DFT results

According to r2SCAN meta-GGA, BaTaNbO6 [Pc] has a piezoelectric d coefficient for hydrostatic loading of 12.2 pC/N, a max. piezoelectric shear coefficient d$_{shear}$ of 39.4 pC/N and a maximum thickness-shear electromechanical coupling coefficient k² of 12.4 %.

At the r2SCAN meta-GGA level, LiBaVO4 [I-4] shows a piezoelectric d coefficient for hydrostatic loading of 0.0 pC/N, a max. piezoelectric shear coefficient d$_{shear}$ of 19.6 pC/N and a maximum thickness-shear electromechanical coupling coefficient k² of 7.1 %.

At the r2SCAN meta-GGA level, LiGaO2 [I-42d] shows a piezoelectric d coefficient for hydrostatic loading of 0.0 pC/N, a max. piezoelectric shear coefficient d$_{shear}$ of 8.6 pC/N and a maximum thickness-shear electromechanical coupling coefficient k² of 6.1 %.

According to r2SCAN meta-GGA, LiNbO3-type zinc metatitanate has a piezoelectric d coefficient for hydrostatic loading of 8.8 pC/N, a lowest principal piezoelectric d coefficient (E ∥ polar axis) of -1.1 pC/N, a max. piezoelectric shear coefficient d$_{shear}$ of 38.5 pC/N and a maximum thickness-shear electromechanical coupling coefficient k² of 18.8 %.

According to r2SCAN meta-GGA, lithium fluoride [R3m, No. 160] has a piezoelectric d coefficient for hydrostatic loading of 3.3 pC/N, a lowest principal piezoelectric d coefficient (E ∥ polar axis) of -10.8 pC/N, a max. piezoelectric shear coefficient d$_{shear}$ of 29.8 pC/N and a maximum thickness-shear electromechanical coupling coefficient k² of 30.0 %.

According to r2SCAN meta-GGA, Ba3Ga3TaSi2O14 [P321] has a piezoelectric d coefficient for hydrostatic loading of 0.0 pC/N, a max. piezoelectric shear coefficient d$_{shear}$ of 10.9 pC/N and a maximum thickness-shear electromechanical coupling coefficient k² of 4.8 %.

According to r2SCAN meta-GGA, lithium thioantimonite [R3m, No. 160] has a piezoelectric d coefficient for hydrostatic loading of 1.8 pC/N, a lowest principal piezoelectric d coefficient (E ∥ polar axis) of -3.7 pC/N, a max. piezoelectric shear coefficient d$_{shear}$ of 14.3 pC/N and a maximum thickness-shear electromechanical coupling coefficient k² of 3.4 %.

According to r2SCAN meta-GGA, NaDyTi$_2$O$_6$ [R3, No. 146] has a piezoelectric d coefficient for hydrostatic loading of 22.7 pC/N, a lowest principal piezoelectric d coefficient (E ∥ polar axis) of -0.2 pC/N, a max. piezoelectric shear coefficient d$_{shear}$ of 89.3 pC/N and a maximum thickness-shear electromechanical coupling coefficient k² of 46.1 %.

At the r2SCAN meta-GGA level, CsNa$_2$Li$_2$Cl$_5$ [Amm2, No. 38] shows a piezoelectric d coefficient for hydrostatic loading of 12.5 pC/N, a lowest principal piezoelectric d coefficient (E ∥ polar axis) of -18.1 pC/N, a max. piezoelectric shear coefficient d$_{shear}$ of 43.0 pC/N and a maximum thickness-shear electromechanical coupling coefficient k² of 17.2 %.

According to r2SCAN meta-GGA, caesium heptafluoroxenate [P2$_1$3, No. 198] has a piezoelectric d coefficient for hydrostatic loading of 0.0 pC/N, a max. piezoelectric shear coefficient d$_{shear}$ of 9.1 pC/N and a maximum thickness-shear electromechanical coupling coefficient k² of 1.0 %.

At the r2SCAN meta-GGA level, hydrogen fluoride [Cmc2$_1$, No. 36] shows a piezoelectric d coefficient for hydrostatic loading of 10.1 pC/N, a lowest principal piezoelectric d coefficient (E ∥ polar axis) of -4.1 pC/N, a max. piezoelectric shear coefficient d$_{shear}$ of 14.8 pC/N and a maximum thickness-shear electromechanical coupling coefficient k² of 4.0 %.

At the r2SCAN meta-GGA level, YBiF$_6$ [Amm2, No. 38] shows a piezoelectric d coefficient for hydrostatic loading of 3.1 pC/N, a lowest principal piezoelectric d coefficient (E ∥ polar axis) of -0.7 pC/N, a max. piezoelectric shear coefficient d$_{shear}$ of 13.0 pC/N and a maximum thickness-shear electromechanical coupling coefficient k² of 1.7 %.